Computed values

formula	symmetry	case	functional	remark	result
zinc oxide (ZnO)	-	Zr_Zn, +2 charge state, 1 × 10²⁰ defects per cm³, excluding scattering by free carriers, isotropic average	r2SCAN + T-matrix and Boltzmann transport	this method missed its lab check on dopants that give free carriers; the defect's scattering is probably a little low; the change in the bonds probably reaches beyond the atoms calculated	lattice thermal conductivity κL at 300 K including only the force-constant perturbation of the defect 30.0 W/mK
zinc-blende boron nitride	-	P_B, charge state +1, 1 unpaired electron, free-carrier scattering neglected, defect concentration 1 × 10²⁰ cm⁻³	HSE06 (partly with r2SCAN force constants) + T-matrix and Boltzmann transport	the same calculation in r2SCAN missed its lab check on dopants that give free carriers; leaves out scattering by the defect's spin or reorientation	lattice thermal conductivity at 300 K with defect scattering from the mass difference only 539 W/mK
magnesium oxide (MgO)	-	Fe_i, charge state +1, 3 unpaired electrons, free-carrier scattering neglected	HSE06 (partly with r2SCAN force constants) + T-matrix and Boltzmann transport	the same calculation in r2SCAN missed its lab check on dopants that give free carriers; the defect's scattering is probably a little low; leaves out scattering by the defect's spin or reorientation; rough, as an atom is too loosely held to be harmonic	κL at 300 K with 1 × 10¹⁷ defects/cm³ 54.8 W/mK; lattice thermal conductivity κL (300 K, 1e18 defects/cm³) 54.4 W/mK; lattice heat conductivity for 1 × 10¹⁹ defects per cubic centimeter at 300 K 50.4 W/mK; lattice contribution to the thermal conductivity at 300 K with 1 × 10²⁰ defects per cm³ 31.7 W/mK; phononic thermal conductivity at 300 K with 1 × 10²¹ defects per cubic centimetre 9.80 W/mK
cubic carbon (C)	Fd-3m	Ni_C, charge state -1, 3 unpaired electrons, free-carrier scattering neglected	HSE06 (partly with r2SCAN force constants) + T-matrix and Boltzmann transport	the same calculation in r2SCAN missed its lab check on dopants that give free carriers; leaves out scattering by the defect's spin or reorientation; rough, as it's largely extrapolated to long waves; from a small supercell, whose images affect the defect strongly	phononic thermal conductivity at 300 K with 1 × 10²¹ defects per cubic centimetre 208 W/mK
germanium (Ge)	-	Si_i, charge +2, defect conc. 1E20 cm-3, w/o free-carrier scattering	PBEsol (partly with r2SCAN force constants) + T-matrix and Boltzmann transport	the same calculation in r2SCAN missed its lab check on dopants that give free carriers; from a small supercell, whose images affect the defect strongly; the host's gap nearly or wholly closes in this functional	κ_lat at 300 K with boundary scattering (L = 20 nm) 5.64 W/mK; κ_lat at 300 K with boundary scattering (L = 100 nm) 10.6 W/mK; κ_lat at 300 K with boundary scattering (L = 1000 nm) 19.4 W/mK
4H-SiC	P63mc	Mn on Si's site, 4H polytype, quasi-cubic (k) Si site, charge -2, 5 unpaired electrons, no free-carrier scattering, averaged over directions	PBEsol (partly with r2SCAN force constants) + T-matrix and Boltzmann transport	the same calculation in r2SCAN missed its lab check on dopants that give free carriers; the defect's scattering is probably a little low; leaves out scattering by the defect's spin or reorientation	κL at 300 K with 1 × 10¹⁷ defects/cm³ 424 W/mK; lattice thermal conductivity κL (300 K, 1e18 defects/cm³) 409 W/mK; lattice heat conductivity for 1 × 10¹⁹ defects per cubic centimeter at 300 K 339 W/mK; lattice contribution to the thermal conductivity at 300 K with 1 × 10²⁰ defects per cm³ 198 W/mK; phononic thermal conductivity at 300 K with 1 × 10²¹ defects per cubic centimetre 90.1 W/mK
zinc-blende Ge0.5Si0.5	-	Bi_Si, ordered cell, defect charge +1, defect density 1e20 cm⁻³, scattering by free carriers not included	PBEsol (partly with r2SCAN force constants) + T-matrix and Boltzmann transport	the same calculation in r2SCAN missed its lab check on dopants that give free carriers; from a small supercell, whose images affect the defect strongly; the real, disordered material conducts heat much less well	lattice thermal conductivity at 300 K with defect scattering from the mass difference only 38.3 W/mK; lattice thermal conductivity κL at 300 K including only the force-constant perturbation of the defect 74.3 W/mK
wurtzite GaN	P63mc	interstitial Li, charge +1, no free-carrier scattering, averaged over directions	r2SCAN + T-matrix and Boltzmann transport	this method missed its lab check on dopants that give free carriers; the defect's scattering is probably a little low	κL at 300 K with 1 × 10¹⁷ defects/cm³ 240 W/mK; lattice thermal conductivity κL (300 K, 1e18 defects/cm³) 238 W/mK; lattice heat conductivity for 1 × 10¹⁹ defects per cubic centimeter at 300 K 223 W/mK; lattice contribution to the thermal conductivity at 300 K with 1 × 10²⁰ defects per cm³ 162 W/mK; phononic thermal conductivity at 300 K with 1 × 10²¹ defects per cubic centimetre 84.1 W/mK
rhombohedral indium gallium zinc oxide (ZnInGaO4)	R3m	Ti_In, ordered structure, charge state +1, phonon-carrier scattering neglected, defect concentration 1×10²⁰ cm⁻³, directionally averaged	r2SCAN + T-matrix and Boltzmann transport	this method missed its lab check on dopants that give free carriers; the defect's scattering is probably a little low; the change in the bonds probably reaches beyond the atoms calculated; the real, disordered material conducts heat much less well	lattice thermal conductivity κL at 300 K including only the force-constant perturbation of the defect 22.6 W/mK
alpha-aluminum oxide	-	Nb_Al, q = -1, S = 3/2, n_def = 1×10²⁰ cm⁻³, without phonon–carrier scattering, orientational average	r2SCAN + T-matrix and Boltzmann transport	this method missed its lab check on dopants that give free carriers; leaves out scattering by the defect's spin or reorientation	lattice thermal conductivity at 300 K with defect scattering from the mass difference only 31.9 W/mK
zinc selenide (ZnSe)	-	Sn_Zn, charge +2, defect conc. 1E20 cm-3, w/o free-carrier scattering	PBEsol (partly with r2SCAN force constants) + T-matrix and Boltzmann transport	the same calculation in r2SCAN missed its lab check on dopants that give free carriers; the change in the bonds probably reaches beyond the atoms calculated	lattice thermal conductivity at 300 K with defect scattering from the mass difference only 16.3 W/mK
β-silicon nitride	-	As_Si, q = -1, As relaxed into a vacancy–As_i-like complex, phonon–electron scattering omitted, n_def = 1 × 10^20 cm^-3, directional avg.	r2SCAN + T-matrix and Boltzmann transport	this method missed its lab check on dopants that give free carriers; may not be converged in the phonon mesh; this method makes the pure crystal's conductivity far too high	lattice thermal conductivity at 300 K with defect scattering from the mass difference only 120 W/mK
monoclinic gallium(III) oxide	-	P_O, three-coordinate oxygen site (two Ga_tet neighbors), defect charge -1, P relaxed off-center, electron–phonon scattering not included, 1 × 10²⁰ defects per cm³, isotropic average	HSE06 (partly with r2SCAN force constants) + T-matrix and Boltzmann transport	the same calculation in r2SCAN missed its lab check on dopants that give free carriers; the defect's scattering is probably a little low	κ_lat at 300 K with boundary scattering (L = 20 nm) 4.72 W/mK; κ_lat at 300 K with boundary scattering (L = 100 nm) 7.10 W/mK; κ_lat at 300 K with boundary scattering (L = 1000 nm) 10.4 W/mK
gallium arsenide (GaAs)	-	Be_Ga, charge -1, defect conc. 1E20 cm-3, w/o free-carrier scattering	PBEsol (partly with r2SCAN force constants) + T-matrix and Boltzmann transport	the same calculation in r2SCAN missed its lab check on dopants that give free carriers	lattice thermal conductivity at 300 K with defect scattering from the mass difference only 30.7 W/mK
diamond cubic Si	Fd-3m	Gd on Si's site, charge +1, Gd relaxed off the site, no free-carrier scattering	r2SCAN + T-matrix and Boltzmann transport	this method missed its lab check on dopants that give free carriers	κL at 300 K with 1 × 10¹⁷ defects/cm³ 163 W/mK; lattice thermal conductivity κL (300 K, 1e18 defects/cm³) 150 W/mK; lattice heat conductivity for 1 × 10¹⁹ defects per cubic centimeter at 300 K 109 W/mK; lattice contribution to the thermal conductivity at 300 K with 1 × 10²⁰ defects per cm³ 44.4 W/mK
aluminum nitride (AlN)	-	Ti_Al, zero charge, 1 unpaired e⁻, directional avg.	HSE06 (partly with r2SCAN force constants) + T-matrix and Boltzmann transport	the same calculation in r2SCAN missed its lab check; leaves out scattering by the defect's spin or reorientation	κL at 300 K with 1 × 10¹⁷ defects/cm³ 339 W/mK; lattice thermal conductivity κL (300 K, 1e18 defects/cm³) 334 W/mK; lattice heat conductivity for 1 × 10¹⁹ defects per cubic centimeter at 300 K 293 W/mK; lattice contribution to the thermal conductivity at 300 K with 1 × 10²⁰ defects per cm³ 180 W/mK; phononic thermal conductivity at 300 K with 1 × 10²¹ defects per cubic centimetre 70.7 W/mK
zinc-blende InAs	F-43m	Si on In's site, charge +1, no free-carrier scattering, 1e20 defects/cm³	PBEsol (partly with r2SCAN force constants) + T-matrix and Boltzmann transport	the same calculation in r2SCAN missed its lab check on dopants that give free carriers; the defect's scattering is probably a little low; the host's gap nearly or wholly closes in this functional	lattice thermal conductivity κL at 300 K including only the force-constant perturbation of the defect 16.5 W/mK
bixbyite indium(III) oxide	-	Cr_In, C2-symmetric In site, charge +1, 2 unpaired electrons, no free-carrier scattering	HSE06 (partly with r2SCAN force constants) + T-matrix and Boltzmann transport	the same calculation in r2SCAN missed its lab check on dopants that give free carriers; the defect's scattering is probably a little low; leaves out scattering by the defect's spin or reorientation	κL at 300 K with 1 × 10¹⁷ defects/cm³ 12.8 W/mK; lattice thermal conductivity κL (300 K, 1e18 defects/cm³) 12.7 W/mK; lattice heat conductivity for 1 × 10¹⁹ defects per cubic centimeter at 300 K 12.7 W/mK; lattice contribution to the thermal conductivity at 300 K with 1 × 10²⁰ defects per cm³ 12.0 W/mK; phononic thermal conductivity at 300 K with 1 × 10²¹ defects per cubic centimetre 8.99 W/mK
wurtzite beryllium oxide	P6_3mc	S_O, neutral charge state, isotropic average	r2SCAN + T-matrix and Boltzmann transport	this method missed its lab check	κL at 300 K with 1 × 10¹⁷ defects/cm³ 353 W/mK; lattice thermal conductivity κL (300 K, 1e18 defects/cm³) 350 W/mK; lattice heat conductivity for 1 × 10¹⁹ defects per cubic centimeter at 300 K 325 W/mK; lattice contribution to the thermal conductivity at 300 K with 1 × 10²⁰ defects per cm³ 213 W/mK; phononic thermal conductivity at 300 K with 1 × 10²¹ defects per cubic centimetre 88.3 W/mK
cubic aluminum phosphide	-	O_P, q = -1, O relaxed off-site, no electron–phonon scattering, defect density 1e20 cm⁻³	PBEsol (partly with r2SCAN force constants) + T-matrix and Boltzmann transport	the same calculation in r2SCAN missed its lab check on dopants that give free carriers; the defect's scattering is probably a little low	lattice thermal conductivity κL at 300 K including only the force-constant perturbation of the defect 40.3 W/mK
indium phosphide (InP)	-	B_P, charge -2, defect conc. 1E20 cm-3, w/o free-carrier scattering	PBEsol (partly with r2SCAN force constants) + T-matrix and Boltzmann transport	the same calculation in r2SCAN missed its lab check on dopants that give free carriers; the defect's scattering is probably a little low	κ_lat at 300 K with boundary scattering (L = 20 nm) 3.72 W/mK; κ_lat at 300 K with boundary scattering (L = 100 nm) 8.49 W/mK; κ_lat at 300 K with boundary scattering (L = 1000 nm) 18.7 W/mK
monoclinic HfO2	P21/c	Li on Hf's site, charge -3, no free-carrier scattering, 1e20 defects/cm³, averaged over directions	PBEsol (partly with r2SCAN force constants) + T-matrix and Boltzmann transport	the same calculation in r2SCAN missed its lab check on dopants that give free carriers; the defect's scattering is probably a little low; the host's anharmonic force constants fit less well than usual; rough, as an atom is too loosely held to be harmonic	κ_lat at 300 K with boundary scattering (L = 20 nm) 4.25 W/mK; κ_lat at 300 K with boundary scattering (L = 100 nm) 6.05 W/mK; κ_lat at 300 K with boundary scattering (L = 1000 nm) 8.16 W/mK